compound	symmetry	case	method	remark	result
clean Co(0001)	-	C atom (bonded to H and 2 C, and to Co of the surface; one of 2 alike) of intact adsorbed RuCp2, surface coverage 1.19 nm⁻²	RPBE ΔSCF on r2SCAN+rVV10 geometries	not checked against measurements; partly dissociated, with a bond stretched by over 18%; at best metastable, as a reacted form is lower	core-level C 1s binding-energy shift (relative to C bonded to H, 2 C and Ru in gaseous RuCp2, after adding the adsorbate-free surface's work function) -1.37 eV
HZO	Pc, No. 7	La(Hf)-W(Hf) pair, polar orthorhombic phase, Hf and Zr in alternate (001) planes, charge -1, spin 1, about C1 symmetry, nucleus: Zr with 7 O at 2.03 to 2.26 Å, 3.45 Å from the atom with the most spin	r2SCAN on HSE06 geometries	-	net spin on the atom (in its Voronoi cell) 0.007 electrons
4H-silicon carbide	-	Ga(Si)-P(C) pair, lowest-energy configuration for each charge state	DD-r2SCAN	not checked against measurements	relaxation volume (charge 0) 15.4 Å³; slope of the formation energy with tensile biaxial strain in the (001) plane (charge 0) -405 meV/%; slope of the formation energy with tensile strain under uniaxial stress along [100] (charge 0, minimum over orientations) -175 meV/%; slope of the formation energy with tensile strain under uniaxial stress along [100] (charge 0, maximum over orientations) -155 meV/%
Be at an Ru site in a-Ru70Ta30	-	mean value over the sites sampled	PBEsol on r2SCAN geometries	not checked against measurements; a learned potential made the glass; some hops differ from the host atom's; sites were chosen for an easy hop of the host's atom	binding energy to a neighbouring Ru vacancy (positive if they attract) 0.02 eV
an interstitial O2 molecule in amorphous In-Ga-Zn oxide (In:Ga:Zn = 2:1:2)	-	mean over sites beside voids	r2SCAN + transition-state theory	a learned potential made the glass; not checked against measurements; it may sooner change its charge at most sites; a lower hop is often missed; one hop doesn't show how mobile it is	log10 of the lowest-barrier hop's rate per second (charge 0, O2 moves to another place, at 100 °C) -4.5; log10 of the lowest-barrier hop's rate per second (charge 0, O2 moves to another place, at 250 °C) 0.2; log10 of the lowest-barrier hop's rate per second (charge 0, O2 moves to another place, at 400 °C) 2.8
added Ir atom in a-Ga2O3	-	q = 0, mean over supercells	DD-PBE0 on r2SCAN geometries	not checked against measurements; a learned potential made the glass; charge or spin leaves the guest in some cells; an electronic state is unsure	barrier to migrate 10 Å from its lowest site 3.10 eV
gallium nitride	-	Mn(Ga)-V(N) pair, charge 0, spin 5/2, about Cs symmetry, nucleus: Ga with 4 N at 1.94 to 1.97 Å, 5.13 Å from the atom with the most spin	PBEsol on HSE06 geometries	the isotropic part lacks core polarization	isotropic ⁶⁹Ga hyperfine coupling a 7.75 MHz; axial ⁶⁹Ga hyperfine coupling b (A∥ = a + 2b) 0.68 MHz
aqueous scission of the titanium–oxygen bond in TiF3-OTi(OH)3 (a molecular model for TiO2) by HF in the presence of H3O⁺	-	with 3 extra waters treated explicitly, 1 mol L⁻¹ preassembled etchant, metal first coordinates the incoming group	r2SCAN-D4/SMD//B3LYP-D4	this method missed its lab check; includes the metal's uptake of water; the metal may hold too few waters; forms with a further bridge, which can be much lower, were left out	Gibbs energy of the reactant complex relative to the separated reactants (25 °C) -56.8 kJ/mol; Gibbs energy of the intermediate relative to the separated reactants (with the bond whole and a new group other than water on the metal, 25 °C) -79.3 kJ/mol; Gibbs energy of the product complex relative to the separated reactants (25 °C) -64.9 kJ/mol
an O vacancy with added N near the interface of amorphous HfO2 on amorphous In3GaZn2O8	-	2.9 Å into the amorphous In3GaZn2O8 from interface 1	HSE06	one site in one model; includes a wider rearrangement of the stack; a lower structure may be missing; its depth differs with its charge; not checked against measurements	binding energy (positive if bound) relative to a free N atom (Fermi level at mid-gap of amorphous In3GaZn2O8) 1.89 eV
Ti-doped polar orthorhombic Hf0.5Zr0.5O2 (Pca2₁) with Ti on 12.5% of cation sites	-	(111) film with εxx = εyy = 0% in the film plane, one Hf14Zr14Ti4O64 SQS supercell, homogeneous reversal, former spacer layers carrying the polarization afterwards and former polar layers acting as spacers	LDA	not checked against measurements; another path to the same state is lower	switching barrier 86.3 meV per formula unit
Mo(110) covered by a half-monolayer O adlayer in threefold hollows, (2×1) periodicity	-	one impact of a neutral 50 eV Ar atom, incident along the normal, on a line that passes 0.97 Å from Mo 0.1 Å below the top and 1.70 Å from Mo at the top, slab at 0 K, depths below the host's highest atom, negative above it	r2SCAN molecular dynamics	one trajectory, not a mean	kinetic energy of the slab (at 0.8 fs) 0.00 eV; kinetic energy of the slab (at 5 fs) 0.00 eV; kinetic energy of the slab (at 9.2 fs) 0.00 eV; kinetic energy of the slab (at 13.4 fs) 0.01 eV; kinetic energy of the slab (at 17.8 fs) 0.15 eV; kinetic energy of the slab (at 21.8 fs) 3.15 eV
polar orthorhombic (Pca21) ZrO2 with Eu on 6.25% of the cation sites and compensating vacancies on 1.56% of the O sites	-	stress-free, one quasi-random Zr30Eu2O63 cell, uniform polarization reversal with oxygen crossing the cation planes, through Pbcm	r2SCAN+rVV10	4f levels left out	volume per cation site (at the transition state) 33.61 Å³; calculated band gap (at the transition state) 3.54 eV